| Formula | Space group | System | Method | Remark | Result |
|---|---|---|---|---|---|
| orthorhombic TiSi2 | Fddd | Cr replacing Si (Cr_Si), with a the shortest axis and c the longest | PBEsol | not checked against measurements; it's magnetic in only some functionals | formation energy relative to the most stable Cr site in the extreme Ti-rich limit, where a native defect has zero formation energy 0.13 eV; formation energy relative to the most stable Cr site in the extreme Si-rich limit, where a native defect has zero formation energy 5.43 eV; formation energy relative to the most stable Cr site, at the midpoint of the chemical potential range 2.78 eV |
| cubic AlNi | Pm-3m | Cr replacing Ni (Cr_Ni) | PBEsol | not checked against measurements | formation energy relative to the most stable Cr site in the extreme Ni-rich limit, where a native defect has zero formation energy 1.13 eV; formation energy relative to the most stable Cr site in the extreme Al-rich limit, where a native defect has zero formation energy 0.00 eV; formation energy relative to the most stable Cr site, at the midpoint of the chemical potential range 0.14 eV |